DFT results

| crystal | case | method | remark | H-O distance at the transition state (a bond that the reaction forms) [Å] | Hf-O distance at the transition state (a bond that the reaction forms) [Å] | O-H distance at the transition state (a bond that the reaction breaks) [Å] | lower bound on the transition state's imaginary frequency [cm-1] |
|---|---|---|---|---|---|---|---|
| amorphous SiO2 with 4.1 OH per nm² | reaction O-H* + Hf(MeCp)2Me(OMe) → O-Hf(MeCp)2Me* + MeOH (Hf(MeCp)2Me(OMe) = methoxo(methyl)bis(methylcyclopentadienyl)hafnium), 1.45 nm² cell | r2SCAN+rVV10 | one patch of a glass that a learned potential made; the reference surface relaxed to a lower form; the slab has a lower form | 1.01 | 2.81 | 1.55 | 39 |